formula & space group & case & functional & remark & formation energy [eV per atom] \\
\hline
Cu$_4$PdPt$_5$ & P4/mmm & - & r2SCAN+SOC & doubtful: it includes the strain energy of another functional's geometry & -0.12 \\
Y4CuIn & P21/m & - & PET-MAD-S 1.6 (machine-learned potential) & - & -0.30 \\
K$_2$Se$_4$TlV & I-42m & - & HSE06 & - & -0.98 \\
MoRh$_5$V$_4$ & P4/mmm & - & r2SCAN-L & doubtful: it includes the strain energy of another functional's geometry & -0.31 \\
AsP & P2$_1$/m & 2D sheet, 1 layer & r2SCAN+D3(BJ) & - & 0.15 \\
F$_8$Ga$_2$Ti & C2/m & - & PET-MAD-S 1.6 (machine-learned potential) & - & -3.04 \\
BaMn2PAs & I4mm & - & optB88-vdW & doubtful: it includes the strain energy of another functional's geometry & -0.69 \\
Co$_7$Ge$_3$ & C2/m & - & MACE-MPA-0 (machine-learned potential) & - & -0.10 \\